First-principles data

## polar o-HfO2 co-doped on the cation sublattice with Y (6.25%) and Nb (6.25%), (001) thin film under 0% epitaxial strain, equal biaxial, one Hf28Y2Nb2O64 SQS supercell, single-domain, Cartesian 1 along the longest lattice vector of the polar cell, 3 along +P with fluorite as the zero of polarization
r²SCAN+rVV10 results
remark: not checked against measurements
C44: 94 GPa
C55: 94 GPa
C66: 135 GPa

## Pca2_1 Hf0.5Zr0.5O2:Ge with 6.25% Ge on the cation sublattice and 3.12% uncompensated O vacancies on the O sublattice, σ = 0, Hf15Zr15Ge2O62 SQS (one configuration), monodomain, direction 1 = longest axis, direction 3 = +P defined from the fluorite structure
r²SCAN+rVV10 results
remark: not checked against measurements
C44: 85 GPa
C55: 79 GPa
C66: 107 GPa

## La-doped polar orthorhombic HfO2 (Pca2₁) with La on 6.25% of cation sites and charge-compensating vacancies on 1.56% of O sites, (111) thin film under 0% epitaxial strain, equal biaxial, one Hf30La2O63 SQS supercell, single-domain, Cartesian 1 along the longest lattice vector of the polar cell, 3 along +P with fluorite as the zero of polarization
r²SCAN+rVV10 results
remark: not checked against measurements
C44: 92 GPa
C55: 85 GPa
C66: 120 GPa

## polar o-ZrO2 co-doped on the cation sublattice with La (6.25%) and Mo (3.12%), σ = 0, Zr29La2MoO64 SQS (one configuration), monodomain, direction 1 = longest axis, direction 3 = +P defined from the fluorite structure
PBEsol results
remark: not checked against measurements
C44: 76 GPa
C55: 70 GPa
C66: 104 GPa

## Ga-doped polar orthorhombic Hf0.5Zr0.5O2 (Pca2₁) with Ga on 6.25% of cation sites and charge-compensating vacancies on 1.56% of O sites, (001) thin film under +1% epitaxial strain, equal biaxial, one Hf15Zr15Ga2O63 SQS supercell, single-domain, Cartesian 1 along the longest lattice vector of the polar cell, 3 along +P with fluorite as the zero of polarization
r2SCAN results
remark: not checked against measurements
C44: 74 GPa
C55: 52 GPa
C66: 89 GPa

## polar orthorhombic (Pca21) ZrO2 with Nd on 12.5% of the cation sites and compensating vacancies on 3.12% of the O sites, stress-free, one quasi-random Zr28Nd4O62 cell, single domain, axis 1 the long one and 3 along the polarization as counted from fluorite
HSE06 results
remark: not checked against measurements; the polar phase is strongly distorted
C44: 68 GPa
C55: 54 GPa
C66: 74 GPa

## polar o-HfO2 co-doped on the cation sublattice with In (6.25%) and Ta (6.25%), σ = 0, Hf28In2Ta2O64 SQS (one configuration), monodomain, direction 1 = longest axis, direction 3 = +P defined from the fluorite structure
r2SCAN results
remark: not checked against measurements
C44: 95 GPa
C55: 88 GPa
C66: 130 GPa

## Hf0.5Zr0.5O2 (polar orthorhombic, Pca2_1) co-doped with Gd on 6.25% and Ce on 3.12% of cation sites, with charge-compensating vacancies on 1.56% of the O sublattice, σ = 0, Zr15Hf14Gd2CeO63 SQS (one configuration), monodomain, direction 1 = longest axis, direction 3 = +P defined from the fluorite structure
LDA results
remark: not checked against measurements
C44: 82 GPa
C55: 82 GPa
C66: 114 GPa

## Sr-doped polar orthorhombic HfO2 (Pca2₁) with Sr on 6.25% of cation sites and charge-compensating vacancies on 3.12% of O sites, σ = 0, Hf30Sr2O62 SQS (one configuration), monodomain, direction 1 = longest axis, direction 3 = +P defined from the fluorite structure
r2SCAN results
remark: not checked against measurements
C44: 90 GPa
C55: 76 GPa
C66: 107 GPa

## HfO2 (polar orthorhombic, Pca2_1) co-doped with Y on 12.5% and Si on 6.25% of cation sites, with charge-compensating vacancies on 3.12% of the O sublattice, σ = 0, Hf26Y4Si2O62 SQS (one configuration), monodomain, direction 1 = longest axis, direction 3 = +P defined from the fluorite structure
r2SCAN results
remark: not checked against measurements; the polar phase is strongly distorted
C44: 59 GPa
C55: 41 GPa
C66: 78 GPa

## Sc-doped polar orthorhombic HfO2 (Pca2₁) with Sc on 6.25% of cation sites and charge-compensating vacancies on 1.56% of O sites, (001) thin film under +1% epitaxial strain, equal biaxial, one Hf30Sc2O63 SQS supercell, single-domain, Cartesian 1 along the longest lattice vector of the polar cell, 3 along +P with fluorite as the zero of polarization
PBEsol results
remark: not checked against measurements
C44: 83 GPa
C55: 78 GPa
C66: 112 GPa

## polar orthorhombic (Pca21) Hf0.75Zr0.25O2 with Sr on 3.12% of the cation sites and compensating vacancies on 1.56% of the O sites, stress-free, one quasi-random Hf23Zr8SrO63 cell, single domain, axis 1 the long one and 3 along the polarization as counted from fluorite
r2SCAN results
remark: not checked against measurements
C44: 90 GPa
C55: 83 GPa
C66: 119 GPa

## polar orthorhombic (Pca21) ZrO2 with Ge on 12.5% of the cation sites, with the dopants clustered on neighbouring sites, stress-free, Zr28Ge4O64 cell, single domain, axis 1 the long one and 3 along the polarization as counted from fluorite
LDA results
remark: not checked against measurements
C44: 82 GPa
C55: 54 GPa
C66: 106 GPa

## Er-doped polar orthorhombic ZrO2 (Pca2₁) with Er on 18.8% of cation sites and charge-compensating vacancies on 4.69% of O sites, σ = 0, Zr26Er6O61 SQS (one configuration), monodomain, direction 1 = longest axis, direction 3 = +P defined from the fluorite structure
HSE06 results
remark: not checked against measurements; the polar phase is strongly distorted; a more distorted form of the stress-free polar phase is lower
C44: 65 GPa
C55: 53 GPa
C66: 75 GPa

## ZrO2 (polar orthorhombic, Pca2_1) co-doped with Gd on 6.25% and Ce on 3.12% of cation sites, with charge-compensating vacancies on 1.56% of the O sublattice, σ = 0, Zr29Gd2CeO63 SQS (one configuration), monodomain, direction 1 = longest axis, direction 3 = +P defined from the fluorite structure
LDA results
remark: not checked against measurements
C44: 77 GPa
C55: 77 GPa
C66: 107 GPa

## polar o-ZrO2 co-doped on the cation sublattice with Mg (3.12%) and Nb (6.25%), σ = 0, Zr29Nb2MgO64 SQS (one configuration), monodomain, direction 1 = longest axis, direction 3 = +P defined from the fluorite structure
LDA results
remark: not checked against measurements
C44: 84 GPa
C55: 90 GPa
C66: 125 GPa

## polar orthorhombic (Pca21) Hf0.5Zr0.5O2 with Be on 3.12% of the cation sites and compensating vacancies on 1.56% of the O sites, (111) film at 0% biaxial strain, one quasi-random Zr16Hf15BeO63 cell, single domain, axis 1 the long one and 3 along the polarization as counted from fluorite
PBEsol results
remark: not checked against measurements
C44: 80 GPa
C55: 76 GPa
C66: 110 GPa

## polar orthorhombic (Pca21) ZrO2 with K on 6.25% of the cation sites and compensating vacancies on 4.69% of the O sites, stress-free, one quasi-random Zr30K2O61 cell, single domain, axis 1 the long one and 3 along the polarization as counted from fluorite
HSE06 results
remark: not checked against measurements; a more distorted form of the stress-free polar phase is lower
C44: 78 GPa
C55: 69 GPa
C66: 93 GPa

## polar Pca2₁ HfO2 with cation-site Nb and anion-site N fractions of 3.12% and 1.56% respectively, σ = 0, Hf31NbO63N SQS (one configuration), monodomain, direction 1 = longest axis, direction 3 = +P defined from the fluorite structure
PBEsol results
remark: not checked against measurements
C44: 91 GPa
C55: 92 GPa
C66: 133 GPa

## polar orthorhombic (Pca21) HfO2 with Al on 6.25% of the cation sites and compensating vacancies on 1.56% of the O sites, (111) film at +1% biaxial strain, one quasi-random Hf30Al2O63 cell, single domain, axis 1 the long one and 3 along the polarization as counted from fluorite
PBEsol results
remark: not checked against measurements
C44: 75 GPa
C55: 56 GPa
C66: 102 GPa

## Pca2₁ HfO2, (111) film, +2% biaxial strain, single domain, axis 1 = long axis, axis 3 ∥ P (fluorite reference)
PBEsol results
remark: not checked against measurements
C44: 85 GPa
C55: 73 GPa
C66: 117 GPa

## Hf0.5Zr0.5O2 (polar orthorhombic, Pca2_1) co-doped with Al on 6.25% and Ga on 6.25% of cation sites, with charge-compensating vacancies on 3.12% of the O sublattice, σ = 0, Hf14Zr14Al2Ga2O62 SQS (one configuration), monodomain, direction 1 = longest axis, direction 3 = +P defined from the fluorite structure
HSE06 results
remark: not checked against measurements; the polar phase is strongly distorted
C44: 68 GPa
C55: 44 GPa
C66: 77 GPa

## Pb-doped polar orthorhombic HfO2 (Pca2₁) with Pb on 3.12% of cation sites and charge-compensating vacancies on 1.56% of O sites, σ = 0, Hf31PbO63 SQS (one configuration), monodomain, direction 1 = longest axis, direction 3 = +P defined from the fluorite structure
r2SCAN results
remark: not checked against measurements
C44: 93 GPa
C55: 86 GPa
C66: 123 GPa

## HfO2 (polar orthorhombic, Pca2_1) co-doped with Gd on 6.25% and Si on 3.12% of cation sites, with charge-compensating vacancies on 1.56% of the O sublattice, σ = 0, Hf29Gd2SiO63 SQS (one configuration), monodomain, direction 1 = longest axis, direction 3 = +P defined from the fluorite structure
HSE06 results
remark: not checked against measurements
C44: 81 GPa
C55: 70 GPa
C66: 110 GPa

## polar orthorhombic (Pca21) ZrO2 with Si on 6.25% of the cation sites, σ = 0, Zr30Si2O64 SQS (one configuration), monodomain, direction 1 = longest axis, direction 3 = +P defined from the fluorite structure
HSE06 results
remark: not checked against measurements; the polar phase is strongly distorted
C44: 78 GPa
C55: 5 GPa
C66: 80 GPa

## polar orthorhombic (Pca21) ZrO2 with Ce on 6.25% of the cation sites, (111) thin film under +3% epitaxial strain, equal biaxial, one Zr30Ce2O64 SQS supercell, single-domain, Cartesian 1 along the longest lattice vector of the polar cell, 3 along +P with fluorite as the zero of polarization
r2SCAN results
remark: not checked against measurements; the polar phase is strongly distorted
C44: 64 GPa
C55: 1 GPa
C66: 57 GPa

## HfO2 (polar orthorhombic, Pca2_1) co-doped with La on 6.25% and Si on 3.12% of cation sites, with charge-compensating vacancies on 1.56% of the O sublattice, σ = 0, Hf29La2SiO63 SQS (one configuration), monodomain, direction 1 = longest axis, direction 3 = +P defined from the fluorite structure
PBEsol results
remark: not checked against measurements; a more distorted form of the stress-free polar phase is lower
C44: 78 GPa
C55: 70 GPa
C66: 105 GPa

## polar o-ZrO2 co-doped on the cation sublattice with Gd (3.12%) and Nb (3.12%), σ = 0, Zr30GdNbO64 SQS (one configuration), monodomain, direction 1 = longest axis, direction 3 = +P defined from the fluorite structure
r²SCAN+rVV10 results
remark: not checked against measurements
C44: 86 GPa
C55: 87 GPa
C66: 124 GPa

## Ba-doped polar orthorhombic ZrO2 (Pca2₁) with Ba on 6.25% of cation sites and charge-compensating vacancies on 3.12% of O sites, (001) thin film under 0% epitaxial strain, equal biaxial, one Zr30Ba2O62 SQS supercell, single-domain, Cartesian 1 along the longest lattice vector of the polar cell, 3 along +P with fluorite as the zero of polarization
r2SCAN results
remark: not checked against measurements
C44: 79 GPa
C55: 68 GPa
C66: 91 GPa

## Sc-doped polar orthorhombic ZrO2 (Pca2₁) with Sc on 12.5% of cation sites and charge-compensating vacancies on 3.12% of O sites, σ = 0, Zr28Sc4O62 SQS (one configuration), monodomain, direction 1 = longest axis, direction 3 = +P defined from the fluorite structure
PBEsol results
remark: not checked against measurements
C44: 57 GPa
C55: 54 GPa
C66: 78 GPa

## Pb-doped polar orthorhombic ZrO2 (Pca2₁) with Pb on 3.12% of cation sites and charge-compensating vacancies on 1.56% of O sites, σ = 0, Zr31PbO63 SQS (one configuration), monodomain, direction 1 = longest axis, direction 3 = +P defined from the fluorite structure
r²SCAN+rVV10 results
remark: not checked against measurements
C44: 84 GPa
C55: 84 GPa
C66: 115 GPa

## polar Pca2₁ Hf0.5Zr0.5O2 with cation-site Y and anion-site H fractions of 3.12% and 1.56% respectively, σ = 0, Zr16Hf15YO63H SQS (one configuration), monodomain, direction 1 = longest axis, direction 3 = +P defined from the fluorite structure
r²SCAN+rVV10 results
remark: not checked against measurements
C44: 91 GPa
C55: 91 GPa
C66: 129 GPa